| formula | space group | system | theory | remark | result |
|---|---|---|---|---|---|
| monoclinic hafnium dioxide | P21/c | Cu in an interstitial position, charge 0, spin 1/2, about C1 symmetry, nucleus: Hf with 7 O at 2.08 to 2.26 Å and 1 Cu at 2.70 Å, 2.7 Å from the atom with the most spin | DD-PBE0 on HSE06 geometries | this charge is never the stable one | net spin within the atom's Voronoi cell 0.109 electrons |
| reaction Ni(tmeda)Cl2* + SiCl3* → Ni(tmeda)Cl* + SiCl4* on Si-terminated NiSi2(111) | - | tmeda: tetramethylethylenediamine | harmonic transition-state theory on RPBE//rev-vdW-DF2 | close to its periodic image, so may depend on the cell's size; the path may rise further; only an estimate, as no saddle converged | lg(k_f/s⁻¹) at 200 °C, site-normalised, unit coverages 2.1; lg(k_f/s⁻¹) at 300 °C, site-normalised, unit coverages 3.9; lg(k_f/s⁻¹) at 400 °C, site-normalised, unit coverages 5.1; log10(k_rev/s⁻¹) at 300 °C, per site at unit coverages -1.2 |
| substitutional F at the O site in low-density amorphous InGaZnO4 (ρ = 4.75 g/cm³) | - | at an O site originally bonded to Ga at 1.82 Å, In at 2.15 Å, In at 2.16 Å, Fermi level at the conduction band minimum, against ½F2 and ½O2 | HSE06 (relaxed in HSE06) | a learned potential made the glass; not checked against measurements; one site in one model | E_form, charge state +1 -0.46 eV |
| Ne–Ru pair (neutral atoms, isolated) | - | lowest electronic state found | scalar-relativistic r²SCAN | - | highest occupied orbital eigenvalue ε_H at 0.5 Å -5.20 eV; highest occupied orbital eigenvalue ε_H at 0.6 Å -5.26 eV; highest occupied orbital eigenvalue ε_H at 0.7 Å -5.03 eV; highest occupied orbital eigenvalue ε_H at 0.8 Å -4.65 eV; highest occupied orbital eigenvalue ε_H at 0.9 Å -4.28 eV; highest occupied orbital eigenvalue ε_H at 1 Å -4.48 eV |
| gas-phase dissociation AlMeI2 → AlMeI + I | - | - | r²SCAN-D4//ωB97X-D3(BJ) | not checked against measurements | D_0 3.46 eV |
| Si(001)-(2×1):Cl with rebonded SB steps | - | reaction SiH4(g) + Cl* → SiH3* + HCl(g) (exchange with a surface group; the two bonds swap partners) at a surface Si atom that is rebonded to a step, 4.73 nm² cell | transition-state theory on rev-vdW-DF2//r²SCAN+rVV10 | not checked against measurements | log10 r (r in s⁻¹ per free site), from the gas phase at 1 Torr and 400 °C -8.0; log10 r (r in s⁻¹ per free site), from the gas phase at 1 Torr and 600 °C -5.3; log10 r (r in s⁻¹ per free site), from the gas phase at 1 Torr and 800 °C -3.6; log10 r (r in s⁻¹ per free site), from the gas phase at 1 Torr and 1000 °C -2.3; log10(k/s⁻¹) from the adsorbed state at 400 °C -0.2 |
| (501)[010] symmetric tilt grain boundary in θ-CuAl2 | - | - | DFT-PBEsol | not checked against measurements | GB energy 0.465 J m⁻² |
| atomic N coadsorbed with 3.9 preadsorbed CN per nm² on Ru(0001) | - | 1.02 nm² cell | rev-vdW-DF2 | - | net Bader charge of the adsorbate -0.81 e; Δφ on adsorption 0.09 eV; maximum harmonic vibrational wavenumber of the adsorbate 578 cm-1 |
| bare (110) face of tungsten | - | reaction imidazole → C3H3N2* + H* (by C-H scission), 1.13 nm² cell, gas at 10 Pa | transition-state theory on optB88-vdW//r²SCAN+rVV10 | r2SCAN+rVV10 missed its lab check on sticking probabilities; a lower path may exist; assumes that the H is carried off | log10 of the net rate per site in s⁻¹ at 150 °C, ignoring competing reactions 1.5; log10 of the net rate per site in s⁻¹ at 250 °C, ignoring competing reactions 3.7; log10 of the net rate per site in s⁻¹ at 350 °C, ignoring competing reactions 4.4; log10 of the net rate per site in s⁻¹ at 450 °C, ignoring competing reactions 4.4 |
| aqueous conversion of HSO3⁻ (singlet, protonated at O) to HSO3⁻ (singlet, protonated at S) | - | ligand, in any protonation state: sulfite | LC-ωPBE-D3(BJ)/SMD//B3LYP-D4 with no outer waters | not checked against measurements | standard Gibbs free energy change at 25 °C -19.4 kJ/mol |
| bixbyite In2O3 | Ia-3 | Fe on In's site, charge 0, spin 5/2, on the In site with 6 O at a mean 2.19 Å, about C2 symmetry, nucleus: O with 1 Fe at 2.09 Å and 3 In at 2.16 to 2.24 Å, 2.09 Å from the atom with the most spin, mean of 2 alike | hybrid DFT (HSE06) | - | local p-channel spin population (PAW-sphere projection) 0.083 electrons |
| clean Ge(001)-(2×1) apart from the reaction site | - | reaction SiH2Cl* → SiH2* + Cl* (decomposition of an adsorbed fragment; the group's Cl moves to a surface Ge atom that is three or more bonds from its site, and its Si atom bonds to a surface Ge atom that is two bonds from its site) at the two atoms of one dimer (Ge-SiH2Cl and Ge-Cl), 2.56 nm² cell | rev-vdW-DF2//r²SCAN+rVV10 | r2SCAN+rVV10 missed its lab check on barriers; a higher saddle may lie on the way; a state with two lone dangling bonds may have a lower, spin-polarized form; other bonds change too | reaction barrier 1.15 eV; backward reaction barrier 0.41 eV |
| gas-phase reaction AsH2(OEt) → AsH2(OH) + C2H4 | - | - | transition-state theory on ωB97M-V//PBE0-D3(BJ) | not checked against measurements | log10 of the high-pressure-limit rate constant in s⁻¹ at 200 °C -15.3; log10 of the high-pressure-limit rate constant in s⁻¹ at 300 °C -10.1; log10 of the high-pressure-limit rate constant in s⁻¹ at 400 °C -6.5 |
| C on Si's site near the interface of nitrided SiO2 on the polar faces of 4H-SiC | - | 5.8 Å into the 4H-SiC from interface 1, the Si face, (0001), of 4H-SiC against nitrided SiO2, at a site bonded to 4 C | hybrid DFT (HSE06) | one site in one model; one charge is only metastable; this method missed its lab check; includes rebonding | E_opt(+1 → 0) above E_V of 4H-SiC 1.40 eV; reorganization energy in the final charge state, q = +1 → 0 1.50 eV; offset ΔQ of the potential energy minima in the configuration coordinate diagram, +1/0 3.3 amu^½ Å |
| CH3N(CH3)CHCH(CH3)O* → CH3CHCHN(CH3)CH3* + O* on Ni/Si-terminated NiSi(111) | - | - | RPBE//rev-vdW-DF2 | - | reaction barrier measured from the adsorbed reactant 1.05 eV |
| bare MgO (100) substrate | - | surface Mg atom (bonded to 5 O, and to Cl of the adsorbate; 0.1 Å above the adsorbate-free surface's top heavy atom) beside intact adsorbed MoO2Cl2, coverage 0.71 per nm² | PBEsol ΔSCF on r²SCAN+rVV10 geometries | its lab check passed, but had no case like this; a bond of the surface opens | ΔE_B(Mg 2p3/2) relative to the substrate line 0.65 eV |
| a shorted capacitor of polar (Pca21) Hf0.5Zr0.5O2 (001) on Ti-ended TiN(111) and under W(110) | - | 8 cation planes thick, ordered alloy, rock-salt TiN and bcc W strained to fit the film, abrupt single-domain model, polarization counted from cubic fluorite, polarized away from the top interface | r²SCAN+rVV10 | not checked against measurements; the film became distorted at an interface | normal component of the electric field within the film (negative if directed against the polarisation) -4.9 MV/cm |
| OH/4H-SiC(0001) (one OH on every first-layer Si) | - | RuO4 adsorbed, 0.98 nm² cell, gas at 10 Pa | transition-state theory on HSE06-D3(BJ)//r²SCAN+rVV10 | not checked against measurements; an electron probably moves on adsorption; on the hexagonally stacked one of this polytype's two terraces | log₁₀ of the equilibrium fractional surface coverage of the undissociated molecule at 250 °C, reactions excluded -8.1 |
| amorphous SiO2 with 4.1 OH per nm² | - | reaction [C2H5O]* + MoCl5 → Cl* + [C2H5O]MoCl4 at a full inhibitor layer of ethanol (bound by EtOH + OH* → C2H5O* + H2O; 3.4 per nm²), less one molecule per cell,, 1.45 nm² cell | r²SCAN+rVV10 | one patch of a glass that a learned potential made; the slab has a lower form | reacting Mo···O separation at the transition state 2.07 Å; reacting Cl···Si separation at the transition state 2.48 Å; reacting Mo···Cl separation at the transition state 2.45 Å; reacting O···Si separation at the transition state 1.84 Å |
| orthorhombic Pca2_1 Hf0.5Zr0.5O2 with La and Ga on 3.12% and 3.12% of the cation sites and compensating V_O on 1.56% of the O sites | - | stress-free, one quasi-random Hf15Zr15LaGaO63 cell, uniform polarization reversal through the tetragonal structure | r²SCAN+rVV10 | the tetragonal structure is distorted | mean anion travel with respect to the cation sublattice 0.521 Å; path-averaged effective charge of an anion -1.96 e |
| gaseous PbMe | - | - | PBE0-D3(BJ) | spin-orbit coupling is treated only roughly | dipole moment μ 0.21 D; energy of the highest-lying occupied molecular orbital -4.40 eV; calculated H-L gap 1.77 eV; ZPVE 87.6 kJ/mol; S°_298 272 J/(mol K); calculated harmonic wavenumber of the strongest IR absorption band 438 cm-1 |
| Al-site Si at the commensurate Al3Sc(111)/TaN(0001) heterointerface, with TaN in the WC structure type and Ta-terminated | - | one solute atom per 0.87 nm², matched at 1:4 surface cells, rotated by 0°, TaN strained by -1.6% and -1.6% | DFT (r2SCAN) | this method missed its lab check; an idealized interface, with no sites tried inside the TaN; the host has moments that may be an artifact; the conductor would break within itself first | Rice-Wang ΔW_sep per solute, solute retained on the cleaved TaN surface (< 0 embrittling) 0.34 eV; ΔW_sep/A, solute on the TaN fracture surface 0.06 J m⁻² |
| the gas-phase dissociative electron attachment e⁻ + ZnMeF → ZnF + CH3⁻ | - | - | PBE0-D3(BJ)//ωB97X-D3(BJ) | not checked against measurements | thermodynamic threshold energy at 0 K 3.23 eV |
| alpha-Al2O3 | R-3c | F on O's site, charge +1, no free-carrier scattering, 1e20 defects/cm³ | r²SCAN + T-matrix and Boltzmann transport | this method missed its lab check on dopants that give free carriers; the defect's scattering is probably a little low | in-plane (⊥ c) lattice thermal conductivity at 300 K 36.3 W/(m·K); κ_ph(300 K) along c 38.0 W/(m·K) |